At the hybrid DFT (HSE06) level, a Zn-on-In substitution in Hf₆RuIn₂ (space group P6̄2m) (1/6 substitution) shows a density of electronic states g(E) within roughly 0.4 eV on either side of the Fermi level of 0.769 states/eV per atom.

According to HISS, the (112̄0) SnGe₄Se₄Te surface (space group R3m) (4.0 Å thick layer) has an EA of 3.79 eV.

According to DFT (r2SCAN), the (010) HgZn₄S₃Te₂ surface (space group Cm) (8.1 Å thick layer) has an EA of 3.70 eV.

According to rVV10, an O-on-S substitution (2-fold site) in PdGeS₂Se (space group C2/m) (1/12 substitution) has a substitution energy of -1.28 eV.

According to r2SCAN+rVV10, IrCoCu₂Al₆ (space group P3m1) has a density of electronic states g(E) within roughly 0.4 eV on either side of the Fermi level of 0.265 states/eV per atom.

According to hybrid DFT (HSE06), the (101̄1) ilmenite-type magnesium metagermanate surface (space group R3̄) (4.1 Å thick layer) has a surface energy σ of 1.21 J m-2.

According to PET-OMat-S (machine-learned potential), the (101̄0) CaPd₂NiGa₄ surface (space group R3̄m) (4.8 Å thick layer) has a surface energy σ of 0.89 J m-2.

According to DFT (r2SCAN), a neutral As interstitial in Ga9NAs8 (space group P31m) (36-atom cell) has a maximum host-atom displacement of 0.994 Å.

According to MS0, a neutral Ta-on-Mo antisite defect in a sheet of TaMoSe₄ (vs. pure elements, 36 atoms/cell) (remark: doubtful: it includes the strain energy of another functional's geometry) has a formation energy of -0.69 eV.

According to DFT-PBEsol, La₂Al₄SnSi₃ (space group Amm2) has a V/N of 20.2 Å³ per atom.

According to HSEsol, the (010) Cd₂HgS₂Se surface (space group Imm2) (4.2 Å thick layer) has a theoretical direct band gap of 2.427 eV.

According to HISS, BaScAgS₂Se (space group Cmcm) has a theoretical energy band gap of 2.32 eV.

At the DFT-PBEsol level, a neutral Ta-site vacancy in Cs₂TaBr₆ (space group Fm3̄m) (36-atom supercell) shows a density of electronic states g(E) within roughly 0.4 eV on either side of the Fermi level of 0.537 states/eV per atom.

At the DFT-PBEsol level, a Zr-on-Ti substitution in B19 TiPd (1/16 substitution) shows a density of electronic states g(E) within roughly 0.4 eV on either side of the Fermi level of 1.153 states/eV per atom.

According to r2SCAN+D3(BJ), the (112̄0) MgSc₄PdCu₂ surface (space group R3̄m) (9.3 Å thick layer) has a vacuum work function of 3.66 eV.

At the MACE-MPA-0 (machine-learned potential) level, a neutral Au-site vacancy (site 2 of 2) in CrAu₃ (space group I4/mmm) (supercell of 32 atoms, under gold-rich conditions) shows a formation energy of 0.86 eV.